DFT results

According to r2SCAN+D3(BJ), Hf₂Ti₄In₃ (space group C2/m) has a formation energy of -0.20 eV per atom.
At the WC level, Mg₈Au₃Bi₂ (space group Cmmm) (remark: doubtful: it includes the strain energy of another functional's geometry) shows a formation energy of -0.37 eV per atom.
According to DFT-r2SCAN, LaYNi₄Sn₂ (space group P6̄m2) has a formation energy of -0.48 eV per atom.
At the r2SCAN+SOC level, BaGa₃Al (space group I4mm) shows a formation energy of -0.46 eV per atom.